Simulation summary

## amorphous WO<sub>3</sub> with 4.1 OH/nm² (model of the native oxide on W), trichloro(cyclopentadienyl)hafnium adsorbed, 1.46 nm² cell
transition-state theory on ωB97M-V//r²SCAN+rVV10 results
remark: not checked against measurements; one patch of a glass that a learned potential made
activation energy of non-dissociative desorption at 250 °C (Arrhenius): 1.20 eV
log10 of the molecular desorption rate constant in s⁻¹ at 150 °C: 3.9
log10 of the molecular desorption rate constant in s⁻¹ at 250 °C: 6.6
log10 of the molecular desorption rate constant in s⁻¹ at 350 °C: 8.5
log10 of the molecular desorption rate constant in s⁻¹ at 450 °C: 9.8

## (338)[1-10] symmetric tilt grain boundary in C11b MoSi<sub>2</sub>
LAK + Landauer transport results
remark: the same calculation in r2SCAN missed its lab check on pure metals' clean boundaries; sensitive to the cell, as the crystal has few channels
areal resistance: 5.52 fΩ m²
⟨R⟩, average electron reflection probability: 39.6 %
Landauer G/A: 0.07167 ×10¹⁵ S/m²

## the gas-phase reaction WF4(OH)2 → WF4(OH) + OH
ωB97M-V//PBE0-D3(BJ) results
remark: not checked against measurements
bond-breaking enthalpy at 298 K: 359.6 kJ/mol
ΔG<sub>rxn</sub> at 298 K and 1 bar: 312 kJ/mol
ΔG<sub>rxn</sub> at 500 K and 1 bar: 281 kJ/mol
ΔG<sub>rxn</sub> at 700 K and 1 bar: 250 kJ/mol

## reaction Ni(iPr-amd)2* → Ni(iPr-amd)* + iPr-amd* on Ni/Si-terminated NiSi(111), iPr-amd: N,N'-diisopropylacetamidinate
rev-vdW-DF2 results
remark: this method missed its lab check; the barrier may be far too high, as the path may not begin at the reactant's lowest pose
E<sub>TS</sub> − E<sub>IS</sub>, with the adsorbed reactant as initial state: 0.88 eV
energy of the activated complex relative to the reactant in the gas phase: -2.68 eV

## Se at the Pd site of monolayer PdSe<sub>2</sub> in the pentagonal phase (free-standing)
HSE06 results
remark: such sites, shapes and spins missed their lab check
total spin moment, charge state +1: 1 μB
total spin moment, charge state 0: 0.0 μB
total spin moment, charge state -1: 1 μB

## uncovered TiN(100) compared with amorphous SiO<sub>2</sub> having an OH density of 4.1 nm⁻², initial uptake of W(CO)6 after the inhibitor butanethiol (100 Pa; a layer with a one-molecule gap in each cell wherever it stays), precursor at 10 Pa
transition-state theory on r²SCAN+rVV10 (no better than guessing on published processes) results
remark: this method missed its lab check on sticking probabilities; first steps on ideal surfaces, not a film's selectivity; one patch of a glass that a learned potential made; the slab has a lower form; this approach missed its lab check on selectivity; uptake on TiN(100) may be too high
log₁₀ of the uptake-rate ratio of TiN(100) to SiO<sub>2</sub> at 150 °C: -22.0
log₁₀ of the uptake-rate ratio of TiN(100) to SiO<sub>2</sub> at 250 °C: -18.2

## iPrOH adsorbed on AlN(0001), with NH2 on three in four of the top Al atoms and NH3 on the rest, coverage 1.00 per nm², intact
ωB97M-V//r²SCAN+rVV10 results
remark: not checked against measurements; the slab has an unscreened polarization field
adsorption energy E<sub>ads</sub> (negative = exothermic): -0.51 eV

## a 3-atom Ta cluster on TiN(111), with a full layer of O in the places of the next N, lowest heaped or upright form
r²SCAN+rVV10 results
remark: an idealized termination
d<sub>min</sub>(Ta-Ta) in the cluster: 2.57 angstrom
closest contact with a surface O atom: 1.97 angstrom
Bader charge transfer from the cluster to the support (positive when the cluster loses electrons): 2.57 e
net spin magnetization of the cluster by Hirshfeld partitioning: 1.6 μB
cluster–substrate binding energy excluding the relaxation of the detached cluster (positive = bound): 7.51 eV

## reaction Rh(Me-amd)(CO)2(g) → Rh(s) + 1/2 CH3NC(CH3)NCH2(g) + HCN(g) + 2 CO(g) + CH4(g), Me-amd: N,N'-dimethylacetamidinate
optB88-vdW//rev-vdW-DF2 results
remark: this method missed its lab check, putting depositions too far uphill
reaction energy without zero-point or thermal corrections: 2.52 eV
Gibbs reaction energy at 200 °C, all gases at 1 bar each: -0.14 eV
Gibbs reaction energy at 300 °C, all gases at 1 bar each: -0.63 eV
Gibbs reaction energy at 400 °C, all gases at 1 bar each: -1.12 eV

## the gas-phase dissociative electron attachment e⁻ + n-C3F7OCH3 → C2F5 + CH3OCF2⁻ (rearranged), parent molecule: heptafluoropropyl methyl ether
PBE0-D3(BJ)//ωB97X-D3(BJ) results
remark: not checked against measurements
thermochemical threshold at 0 K: -0.09 eV

## Si nitride Si-N bond cleavage by H<sub>2</sub>PO<sub>4</sub>⁻ (SiF<sub>3</sub>-N(SiH<sub>3</sub>)<sub>2</sub> cluster, aqueous phase), 3 further explicit waters, etchant at 1 mol/L, associative path
ωB97M-V/C-PCM//B3LYP-D4 results
remark: this method missed its lab check; another path, with a much lower barrier, may be taken instead; ωB97M-V's Si-N barriers are far below those from measured etch rates
Gibbs energy of activation at 25 °C taken as the largest increase from the reactants or any preceding minimum: 41.9 kJ/mol
common logarithm of the transition-state theory (TST) rate per bond per second in 1 molar etchant at 25 °C: 5.4

## Ir(111) with one fcc-bound O atom per four top-layer Ir atoms (2×2 periodicity), Cl atom (in AlCl2; bonded to Al, and to Ir of the surface) of reacted AlMeCl2 (split into AlCl2 (on Ir and O) and CH3 (on O)), coverage 0.98 per nm²
PBEsol ΔSCF on r²SCAN+rVV10 geometries results
remark: its lab check passed, but had no case like this; other products may be lower
Fermi-referenced Cl 2p3/2 XPS binding energy calibrated to a single measured peak: 198.50 eV

## amorphous Si<sub>3</sub>N<sub>4</sub> with 4.3 NH<sub>2</sub> and 4.3 NH per 100 Å² of surface, GeCl4 adsorbed, 1.16 nm² cell
transition-state theory on optB88-vdW//r²SCAN+rVV10 results
remark: not checked against measurements; includes a surface proton's move; one patch of a glass that a learned potential made; the slab has a lower form
activation energy of non-dissociative desorption at 250 °C (Arrhenius): 1.06 eV
log10 of the molecular desorption rate constant in s⁻¹ at 150 °C: 4.3
log10 of the molecular desorption rate constant in s⁻¹ at 250 °C: 6.8
log10 of the molecular desorption rate constant in s⁻¹ at 350 °C: 8.4
log10 of the molecular desorption rate constant in s⁻¹ at 450 °C: 9.6

## an isolated pair of neutral Rh and Ta atoms, lowest electronic state found, relative to the separate atoms
scalar-relativistic CCSD(T) results
remark: not checked against measurements
interaction energy at a separation of 1 Å: 218.5 eV

## a-In–Ga–Zn–O with cation ratio In:Ga:Zn = 4:1:1, O atom (bonded to 3 In and 1 Zn; 3.04 Å from the defect) at interstitial H (charge +1; as a hydroxyl; nearest metals Zn at 2.3 Å, In at 2.6 Å, Ga at 2.7 Å, In at 2.7 Å and In at 2.9 Å)
r²SCAN results
remark: such values missed their lab check; a learned potential made the glass; includes a lasting rearrangement of the glass
¹⁷O QCC (C_Q): -1.82 MHz
η (EFG): 0.89

## H-passivated Si(111) (one H per top-layer Si) after substitution of Br for H at 5.2 nm⁻², recoil ejection of Br from the surface, kick along the outward normal to the Br atom, which has 1 Br-Si bond to the surface and is outermost, 1.15 nm² cell at 0 K, one trajectory after a recoil of 4.904 eV
r²SCAN molecular dynamics results
spin moment inside the atomic spheres of the bromine at 16.19 fs: 0.00 μB
spin moment inside the atomic spheres of the bromine at 33.79 fs: 0.00 μB
spin moment inside the atomic spheres of the bromine at 53.59 fs: 0.00 μB
spin moment inside the atomic spheres of the bromine at 82.19 fs: 0.00 μB
spin moment inside the atomic spheres of the bromine at 115.19 fs: 0.43 μB